First-principles data

r2SCAN+SOC gives TaNb2Mo4 (R3m) a calculated Eg of 0.00 eV.